Simulation summary

r2SCAN+rVV10 gives the ligand transfer F* + HCl → Cl* + HF, which hands Cl to a top Zn atom (originally bonded to 5 F) on (110) facet of ZnF<sub>2</sub> (1.65 nm² cell) (remark: not checked against measurements) a ΔE (separated reactants → separated products) of -0.11 eV, an energy change from the separated reactants to the products as adsorbed, desorption not included of -0.98 eV, an E<sub>des</sub> of the gaseous product of 0.88 eV and an overall reaction energy for the lowest-energy surface structure found, separated reactants to separated products of -0.25 eV.
r2SCAN ΔSCF on r2SCAN+rVV10 geometries predicts that an O atom (bonded to H and O, and to Al of the surface) of intact adsorbed H2O2 on clean (10-10) surface of AlN (coverage 1.08 per nm²) (remark: not checked against measurements; at best metastable, as a reacted form is lower) has an initial-state part of the O 1s shift (relative to O bonded to H and O in gaseous H2O2) of 1.66 eV.
ωB97X-D3(BJ) predicts that gaseous SiHCl2OCH(CH3)2 has a molecular dipole moment of 1.74 D.
r2SCAN+rVV10//rev-vdW-DF2 gives dissociation of adsorbed SiHCH3 into SiCH3* and H* on Si-terminated t-WSi2(112) (tetragonal) (remark: not checked against measurements) a ΔE of reaction with adsorbates at infinite separation of -0.30 eV.
r2SCAN+rVV10 predicts that atomic H adsorbed on bare diamond(100), with symmetric dimers (2×1) (coverage 0.99 per nm²) (remark: this method missed its lab check) has an adsorption energy E<sub>ads</sub> (negative = exothermic) of -4.24 eV and an adsorption energy using one-half the total energy of free H<sub>2</sub> as the zero of -1.91 eV.
RPBE gives trigonal NiCuSb<sub>2</sub> (P-3m1, no. 164) (remark: not checked against measurements) a (ρ₀λ)_a, constant mean free path of 10.4 ×10⁻¹⁶ Ω m², a resistivity–mean free path product for transport along c, constant-λ approximation of 16.6 ×10⁻¹⁶ Ω m² and a product of bulk resistivity and electron mean free path, averaged over current directions, with constant mean free path of 11.9 ×10⁻¹⁶ Ω m².
r2SCAN+rVV10 gives W(NtBu)2(NMe2)2 adsorbed on Si0.5Ge0.5(100)-(2×1), with one Cl on each dimer atom (coverage 0.41 per nm², intact) (remark: not checked against measurements; the gap nearly closes, so it's sensitive to the cell and method; one random arrangement of the alloy) an adsorption energy E<sub>ads</sub> (negative = exothermic) of -0.61 eV.
HSE06 on r2SCAN geometries predicts that a Ga atom (bonded to 4 O; 3.88 Å from the defect) at interstitial H (charge -1; as a hydroxyl; nearest metals In at 2.5 Å, In at 2.5 Å, In at 2.6 Å, Zn at 2.9 Å and Ga at 3.1 Å) in InGaZnO<sub>4</sub> with an amorphous structure (remark: such values missed their lab check; a learned potential made the glass; metals trap two of the electrons, and in HSE06 such forms are almost never as stable as charge +1; includes a lasting rearrangement of the glass) has a ⁷¹Ga C_Q of 12.5 MHz.
LAK on r2SCAN geometries predicts that a Ga atom (neighbours O at 1.87, 1.88, 1.91 and 1.93 Å; nearest metal In at 2.76 Å; 2.37 Å from the defect) at an O vacancy (charge +1; the missing O was bonded to 1 In, 2 Ga and 1 Zn; nearest metals In at 2.1 Å, Ga at 2.4 Å, Zn at 2.6 Å, Ga at 2.8 Å and Zn at 3.2 Å) in amorphous InGaZnO_x (In/Ga/Zn molar ratio 1/4/1) (remark: a learned potential made the glass; this form is never the stable one in HSE06) has a s-orbital spin population in the atom's PAW sphere of 0.017 electrons, a spin-up minus spin-down p occupancy of the atom's PAW sphere of 0.021 electrons and a d-orbital spin population in the atom's PAW sphere of 0.013 electrons.
DD-PBE0 on HSE06 geometries predicts that W<sub>Ga</sub> in monoclinic gallium oxide (charge +2, spin 1/2, on the Ga site with 6 O at a mean 2.00 Å, about Cs symmetry, nucleus: W with 6 O at 1.91 to 2.07 Å, part of the defect and with the most spin) (remark: transition-metal guests' couplings missed their lab check; the orbital term is left out, and may be large; the isotropic part lacks core polarization) has an anisotropic ¹⁸³W hyperfine coupling constant b (A∥ = a + 2b) of -35.4 MHz.
RPBE on r2SCAN geometries predicts that Al on Ni's site in amorphous Ni50Ta50 (mean over sites) (remark: the same calculation in r2SCAN missed its lab check; a learned potential made the glass; only 2 sites gave a value; sites were chosen for an easy hop of the host's atom) has a ΔQ relative to Ni self-diffusion (ΔE<sub>m</sub> − E<sub>b</sub>, vacancy mechanism, E<sub>b</sub> > 0 for attraction) of 0.25 eV.
LAK on r2SCAN+rVV10 geometries predicts that 2H-MoSe<sub>2</sub>:Ta (P63/mmc, [Ta] = 3.2×10²⁰ cm⁻³, 2% of Mo sites) (bulk layered crystal, periodic array of neutral dopants, at the undoped r2SCAN+rVV10 lattice, no spin-orbit coupling) (remark: the same calculation in HSE06 missed its lab check) has a plasma effective mass of holes (undoped host, rigid bands, same carrier density) of 0.944 m_e and a ħω_p (unscreened, undoped host in the RBA, equal hole density) of 0.687 eV.
PBEsol ΔSCF on r2SCAN+rVV10 geometries predicts that a Hf atom (in Cl3Hf; bonded to 3 Cl, and to 3 N of the surface) of the adsorbed product of the step N-H* + HfCl4 → N-HfCl3* + HCl on amorphous Si3N4 with 4.3 NH2 and 4.3 NH per nm² (coverage 0.86 per nm²) (remark: not checked against measurements; one small patch, and a learned potential made the glass; the surface is metastable, as it has a lower form; the product may have lower forms; less sure, as electrons probably drifted into a level that the hole pulls down; less sure for a transition metal in a compound) has a shift in Hf 4f7/2 core ionisation energy relative to hafnium attached to 4 Cl in HfCl<sub>4</sub> gas of -3.47 eV.
PBEsol + Boltzmann transport with a constant mean free path predicts that Lu3Ni6Si2 (Im-3m) (r2SCAN structure) (remark: the same calculation in r2SCAN missed its lab check) has a Hall carrier density at 295 K from the absolute value of the average Hall coefficient of 0.896 ×10²² cm⁻³ and a Hall mobility per nm of mean free path at 295 K of 1.67 cm² V⁻¹ s⁻¹.
r2SCAN on HSE06 geometries predicts that the (V<sub>O</sub>–V<sub>Zr</sub>) defect complex in monoclinic ordered Hf<sub>0.5</sub>Zr<sub>0.5</sub>O<sub>2</sub> (Pc, no. 7) (polar orthorhombic phase, Hf and Zr in alternate (001) planes, charge -1, spin 1/2, on the O site with 1 Hf and 2 Zr at a mean 2.11 Å, about C1 symmetry, nucleus: Hf with 7 O at 2.09 to 2.23 Å, 2.09 Å from the atom with the most spin) (remark: this charge is never the stable one) has a local spin population from Voronoi analysis of -0.007 electrons.
LAK on r2SCAN geometries gives an O atom (bonded to 3 In and 1 Ga; 3.12 Å from the defect) at an O vacancy (charge 0; the missing O was bonded to 1 In and 2 Ga; nearest metals Ga at 1.6 Å, In at 1.7 Å, Ga at 2.4 Å, Zn at 2.6 Å and In at 3.4 Å) in amorphous InGaZnO_x (In/Ga/Zn molar ratio 3/1/1) (remark: such values missed their lab check; a learned potential made the glass) an electric quadrupole coupling constant C_Q of the O-17 nucleus of 3.34 MHz.
transition-state theory on optB88-vdW//r2SCAN+rVV10 predicts that the reaction O-H* + MoCl5 → O-MoCl4* + HCl at a full inhibitor layer of butylphosphonic acid (bound by BuPO3H2 + OH* → PC4H10O3* + H2O; 3.3 per nm²), less one molecule per cell, on a-HfO<sub>2</sub> (6.7 OH/nm²) (1.19 nm² cell, gas at 10 Pa) (remark: not checked against measurements; from a constrained structure, not a true saddle; one patch of a glass that a learned potential made; with estimated vibrations) has an Arrhenius activation energy for reaction from the adsorbed state (400 °C) of 0.57 eV, a log10 of the first-order rate constant for reaction of the adsorbed species, in s⁻¹, at 400 °C of 8.9 and a decadic logarithm of the reaction probability per incident molecule at 400 °C of -0.1.
r2SCAN+rVV10 on rev-vdW-DF2 geometries predicts that an ordered monolayer of the thiol C11H24S (R-SH → RS* + H*, R = undecyl, H* on a surface anion) on TiO<sub>2</sub> (anatase, (101) surface, no adsorbates) (remark: this kind of calculation missed its lab check; at one density or more, protons moved, so the layer isn't quite the equation's product) has an optimal packing density among 2.58, 3.45 and 5.17 (lowest energy per molecule) of 2.58 molecules/nm².
PBE0-D3(BJ)/SMD//B3LYP-D4 gives the aqueous oxidation of the Ge-Ge bond of GeH(GeH3)(OH)-GeH3 (a cluster model of germanium) by peracetic acid (3 further explicit waters, etchant at 1 mol/L, multistep oxidation) (remark: this method missed its lab check; in ωB97M-V/SMD it lies below a neighboring minimum, so is no barrier from that side) a Gibbs energy ΔG at 25 °C of transition state 2 (2 hydrogen transfers) referenced to infinitely separated reactants of 73.8 kJ/mol.
HSE06 on r2SCAN geometries predicts that an O atom (bonded to 1 Ga and 3 Zn; 3.12 Å from the defect) at an O vacancy (charge 0; the missing O was bonded to 2 In, 1 Ga and 1 Zn; nearest metals Ga at 1.5 Å, In at 1.9 Å, Zn at 2.0 Å, In at 2.6 Å and Ga at 3.0 Å) in amorphous InGaZnO_x (In/Ga/Zn molar ratio 3/1/2) (remark: such values missed their lab check; a learned potential made the glass; the sign means little, as η is near 1) has an electric quadrupole coupling constant C_Q of the O-17 nucleus of 3.10 MHz.
HSE06 on r2SCAN geometries gives substitutional Fe on the Ga site at the Ga-core 30° Shockley partial in cubic gallium arsenide (F-43m, no. 216) (Burgers vector 1/6⟨112⟩, line along ⟨110⟩, glide plane (111), core structure: glide set, with its core atoms paired along the line, one defect per 16.0 Å of line) (remark: the same calculation in r2SCAN missed its lab check in Si; includes the potential of a charged line, which depends on the cell) a binding energy to the dislocation (positive = attractive) at a Fermi level 0.42 eV above the VBM of 0.70 eV and a binding energy to the dislocation (positive = attractive) at a Fermi level 1.27 eV above the VBM of 0.15 eV.
r2SCAN meta-GGA gives an O atom (bonded to 1 In and 2 Ga; 3.46 Å from the defect) at interstitial H (charge +1; as a hydroxyl; nearest metals Ga at 2.4 Å, In at 2.5 Å, Ga at 2.6 Å, In at 2.7 Å and Ga at 2.8 Å) in a-InGaO (In:Ga = 1:2) (remark: not checked against measurements; a learned potential made the glass; without the cell's charged background, about 0.2 eV higher per unit of positive charge; with the core hole its sign may differ) an initial-state O 1s binding energy relative to the average for oxygen in the defect-free film of -0.32 eV and a ΔE<sub>B</sub>(O 1s, initial state) with respect to the same site in the defect-free cell of 0.08 eV.
r2SCAN+rVV10 predicts that the reaction Ru(dmbd)(CO)3 → Ru(dmbd)(CO)2* + CO* (Ru(dmbd)(CO)3 = tricarbonyl(2,3-dimethylbutadiene)ruthenium) on pristine C54-TiSi<sub>2</sub>(001) (1.57 nm² cell) (remark: other bonds change too; the slab has a lower form) has a Ru–C separation at the saddle point for the bond that breaks of 2.36 Å and a lower limit of the transition-state imaginary frequency of 259 cm⁻¹.
scalar-relativistic PBE0 predicts that an isolated neutral Rh–Tl atom pair (lowest electronic state found, classical scattering by the repulsive part of the potential, by centre-of-mass energy) (remark: not checked against measurements) has a momentum transfer cross-section σ<sub>mt</sub> at a collision energy of 100 eV of 5.63 Å², a momentum transfer cross-section σ<sub>mt</sub> at a collision energy of 300 eV of 3.68 Å², a momentum transfer cross-section σ<sub>mt</sub> at a collision energy of 1000 eV of 2.11 Å² and a momentum transfer cross-section σ<sub>mt</sub> at a collision energy of 3000 eV of 1.19 Å².
r2SCAN meta-GGA predicts that an O atom (bonded to 3 In and 1 Ga; to 3 In without the defect; 2.67 Å from the defect) at interstitial H (charge -1; as H on metal; nearest metals In at 1.9 Å, In at 1.9 Å, In at 2.9 Å, Zn at 3.3 Å and Ga at 3.4 Å) in amorphous InGaZnO_x (In/Ga/Zn molar ratio 2/1/1) (remark: such values missed their lab check; a learned potential made the glass; usually not the lowest form at this charge) has an electric quadrupole coupling constant C_Q of the O-17 nucleus of 3.95 MHz and an electric field gradient asymmetry parameter of 0.43.
r2SCAN-D4//ωB97X-D3(BJ) gives the dipolar dissociation (DD) channel e⁻ + GeF<sub>4</sub>(PH<sub>3</sub>) → F⁻ + [GeF<sub>3</sub>(PH<sub>3</sub>)]⁺ + e⁻ (gas phase) (remark: not checked against measurements) a 0 K thermochemical threshold energy of 8.92 eV.
DFT (PBEsol) gives polar orthorhombic (Pca21) Hf<sub>0.5</sub>Zr<sub>0.5</sub>O<sub>2</sub> with Sc on 3.12% of the cation sites and Ta on 3.12% of the cation sites (stress-free, one quasi-random Hf15Zr15ScTaO64 cell, single domain, axis 1 the long one and 3 along the polarization as counted from fluorite) (remark: not checked against measurements) a piezoelectric tensor element e33 of -1.43 C m⁻², a piezoelectric tensor element e31 of -1.63 C m⁻², a piezoelectric tensor element e32 of -1.59 C m⁻², a piezoelectric tensor element e15 of -0.26 C m⁻² and a piezoelectric tensor element e24 of 0.72 C m⁻².
r2SCAN meta-GGA gives an extra Mg atom in porous organosilicate glass (SiCOH) with two methyl groups to three Si (mean over cells' lowest sites) (remark: not checked against measurements; the glass is a bond-switching model) a charge-state transition level (2+/0) referenced to the VBM of 3.27 eV.
LC-ωPBE-D3(BJ)/SMD//B3LYP-D4 predicts that the aqueous oxidation of the Ge-H bond of GeH2(SiH3)-H (a cluster model of SiGe) by peracetic acid (3 further explicit waters, etchant at 1 mol/L, one-step oxidation) (remark: this method missed its lab check; B3LYP-D4 and ωB97M-V disagree, so the saddle may be misplaced; ωB97M-V's barriers for Ge and SiGe are far above those from measured etch rates) has a Gibbs free energy barrier at 25 °C (largest rise from the reactants or any preceding minimum) of 154.2 kJ/mol and a common logarithm of the transition-state theory (TST) rate per bond per second in 1 molar etchant at 25 °C of -14.2.
a collision-limit estimate on CCSD(T)//PBE0-D3(BJ) gives the gas-phase reaction BMe2(Me-amd) → BMe(Me-amd) + Me (Me-amd: N,N'-dimethylacetamidinato) (remark: not checked against measurements) a log₁₀ of the upper-bound high-pressure-limit rate coefficient in s⁻¹ at 200 °C of -18.3, a log₁₀ of the upper-bound high-pressure-limit rate coefficient in s⁻¹ at 300 °C of -11.8 and a log₁₀ of the upper-bound high-pressure-limit rate coefficient in s⁻¹ at 400 °C of -7.3.
RPBE//rev-vdW-DF2 predicts that hexagonal pentatitanium trisilicide(10-10) surface (P6<sub>3</sub>/mcm, no. 193) (outer planes as cut: Ti2/Si2/Si2/Ti2 at depths of 0.0/0.4/1.8/2.1 Å) (remark: not checked against measurements) has a surface energy σ (at mid-range chemical potentials) of 2.7 J m⁻².
r2SCAN meta-GGA gives an O atom (bonded to 3 In at 2.06 to 2.24 Å) in a-InZnO (In:Zn = 5:1) (defect-free, quenched sample 1) (remark: such values missed their lab check; a learned potential made the glass) an electric quadrupole coupling constant C_Q of the O-17 nucleus of 5.37 MHz and an electric field gradient asymmetry parameter of 0.58.